Crystal; Symmetry; System; Theory; Remark; Result
Ba2SrB6O12; R-3c; -; r²SCAN; -; "band gap pressure coefficient 95.0 meV/GPa; calculated band-gap deformation potential dE_g/d ln V -3.91 eV; calculated hydrostatic deformation potential of the lowest direct gap (dE/d ln V) -4.29 eV; bulk modulus −V(∂P/∂V) 41.2 GPa"
Ca2Pd4ZnSn3; P-4m2; -; r²SCAN; -; "modulus of the zinc nuclear quadrupole coupling e²Qq/h 7.46 MHz; frequency of the uppermost Zn NQR line 2.24 MHz"
CaAg8Te6; R-3; -; r2SCAN+rVV10; metallic, and in good metals electrons carry most of the heat; "B/G 2.97; P-wave velocity V_P 2.46 km s⁻¹; shear-wave speed c_s 1.19 km s⁻¹; v_m 1.33 km s⁻¹; θ_D 135 K; theoretical minimum κ_L 0.31 W m-1 K-1"
La2Pd3PtGa2; P3m1; -; r²SCAN; -; formation energy per atom -0.93 eV per atom
Ba3Mn2TiO9; P63/mmc; -; r2SCAN+U; -; "second-order elastic constant C11 279 GPa; second-order elastic constant C12 88.7 GPa; second-order elastic constant C13 73.4 GPa; second-order elastic constant C33 318 GPa; second-order elastic constant C44 80.7 GPa"
BaInF5; P21/c; -; r2SCAN shifted to the HSE06 gap; -; "direct-transition absorption onset at α = 1 × 10⁴ cm⁻¹ 7.38 eV; calculated offset of the absorption onset above the band gap 0.15 eV; direct-transition absorption onset at α = 10 × 10⁴ cm⁻¹ 8.04 eV; linear absorption coefficient (direct transitions, 589 nm) 0.00 per μm; ideal PCE at 0.5 μm absorber thickness (direct transitions only) 0.0 %"
Cs3Li2F6; I4/mmm; -; r²SCAN; -; "avg. Bader vol. (Cs) 32.7 Å^3; avg. Bader vol. (Li) 3.4 Å^3; avg. Bader vol. (F) 16.2 Å^3"
Ta2Co12P7; P-6; -; r²SCAN; -; "second-order elastic constant C11 399 GPa; second-order elastic constant C12 187 GPa; second-order elastic constant C13 172 GPa; second-order elastic constant C33 367 GPa; second-order elastic constant C44 122 GPa"
Cs2SrPuO6; Fm-3m; -; r²SCAN; -; "second-order elastic constant C11 120 GPa; second-order elastic constant C12 40.0 GPa; second-order elastic constant C44 30.8 GPa"
Ti3Pd2Sn3; P-62m; 119Sn Mössbauer spectrum; r²SCAN; -; "δ_IS (Sn, rel. to CaSnO3 or SnO2) 1.79 mm/s; electric quadrupole splitting at the tin nucleus 1.20 mm/s; electric field gradient V_zz at Sn -14.5 ×10²¹ V/m²; electric field gradient asymmetry η at the tin nucleus 0.11"
Sr2PtBi2; C2/m; -; r2SCAN+rVV10; -; "per-atom electron population of the occupied Pt(5d) states 9.3; Pt 5d-band center vs. E_F (occupied states) -2.97 eV; per-atom electron population of the occupied Bi(6s) states 1.8; Bi 6s-band center vs. E_F (occupied states) -11.09 eV; per-atom electron population of the occupied Bi(6p) states 4.1; Bi 6p-band center vs. E_F (occupied states) -2.61 eV"
K3Y2AcSe6; C2/m; -; r2SCAN+rVV10; -; mean atomic volume 30.4 Å3/atom